Calculations on Y impurity in hexagonal WC [P-6m2, No. 187] (rich limits set by the pure elements or spontaneous vacancies, ignoring other compounds) with DFT (r2SCAN) (remark: this method missed its lab check; may not be converged with the cell's size; this route is in doubt) yield a W-rich equilibrium activation enthalpy of diffusion via V_W, with its most stable site as the zero of energy of 9.30 eV and an equilibrium activation energy for diffusion by the W vacancy mechanism, relative to its most stable site (C-rich limit) of 8.83 eV.